Computed values

Q: What does RPBE give for Ni_Al at the Σ5(210)[001] STGB in NiAl (CsCl structure) (1.36 solute atoms per nm²) (remark: not checked against measurements)?
A: The segregation energy from the same sort of site in bulk NiAl (negative if bound) (most stable site) is -0.31 eV.